DFT results

When a neutral Rh_Hf center in Hf3Rh2Al3 (P-62m) (24-atom host supercell, chemical potentials taken from the elemental phases) is calculated with PET-OMAD-S (machine-learned potential), the formation energy is 0.68 eV.
We ran r²SCAN+SOC on the (001) SrCa4Ag2 surface (P21/m) (t_film = 8.2 Å) and found that its work function φ is 2.61 eV.
When an Al_Ge center in ZnGeAs2 (P-4m2) (1 out of 8) is calculated with r²SCAN, the density of electronic states g(E) within roughly 0.4 eV on either side of the Fermi level is 0.211 states/eV per atom.
When a neutral V_Te center (site 1 of 4) in Cd6SSeTe4 (P3m1) (calculated in a cell of 36 atoms) is calculated with HSE, the calculated largest eigenvalue gap in the neighborhood of the Fermi level is 1.119 eV and the calculated energy separation between the highest filled and lowest empty states is 1.119 eV.
When a Pb_Al center in cubic AlAs (1 out of 27) is calculated with MACE-MPA-0 (machine-learned potential), the ΔE_sub is 1.81 eV.
When the (110) BeH2 surface (I-42d) (t_film = 8.3 Å) is calculated with GGA-PBEsol, the surface energy γ is 1.00 J m-2.
We ran MS-B86bl on the (11-20) InAu2Sb surface (P-6m2) (t_film = 4.3 Å) and found that its work function φ is 4.24 eV.
We ran GGA-PBEsol on the (001) surface of Mn2Co (I41/amd) (10.4 Å film) (remark: not the ground state; doubtful) and found that its mean distance to the closest neighbouring atom is 2.421 Å, its film thickness (nucleus to nucleus) is 8.715 Å and its minimum interatomic distance is 2.405 Å.
When a neutral V_Nb center in Zr3Nb2Sn3 (P63/mcm) (calculated in a cell of 32 atoms) is calculated with GGA-PBEsol, the density of electronic states g(E) within roughly 0.4 eV on either side of the Fermi level is 0.681 states/eV per atom.
We ran HSE on Na2AgPO4 (I-42m) and found that its calculated Eg (direct) is 4.437 eV.
When HfSn3S5Se3 (Pm) is calculated with rVV10, the calculated energy band gap is 0.23 eV.
We ran HSE on La substituting for Ti in TiCr2 (Fd-3m) (1 in 8) and found that its density of electronic states g(E) within roughly 0.4 eV on either side of the Fermi level is 0.540 states/eV per atom.